Calculated properties

Pca2_1 ZrO2 (001) slab in vacuum (4 cation layers), 27 Å² surface cell, each face with 2 O replaced at 2 F per O, polar along [001], faces identified by polarization as cut
functional: PBEsol on r2SCAN+rVV10 geometries
remark: not checked against measurements; the film left that phase as it relaxed, and what it became depends on the search; rough, as the bare film leaves this phase
energy change from the bare film (per O replaced by 2 F, taking up HF and giving off H2O, negative if favorable): -2.311 eV

Pca2_1 Hf0.5Zr0.5O2 (011) slab in vacuum (8 cation layers), polar axis c, Hf and Zr in alternate planes, with 1 × (O replaced by N on the positive face and H⁺ added on the negative face) per 37 Å² cell
functional: PBEsol on r2SCAN+rVV10 geometries
remark: not checked against measurements; rough, as the bare film leaves this phase
energy change from the bare film (per pair of charges put on the faces, taking up NH3 and giving off H2O, negative if favorable): 2.132 eV

Pca2_1 HfO2 (001) slab in vacuum (6 cation layers), spontaneous polarization along c, positive termination gains 1 F⁻ and negative termination has 1 O swapped for F, both per 26 Å²
functional: one-shot HSE06 on r2SCAN+rVV10 orbitals and geometries
remark: not checked against measurements; rough, as the bare film leaves this phase
energy change from the bare film (per pair of charges put on the faces, taking up HF and giving off H2O, negative if favorable): -0.994 eV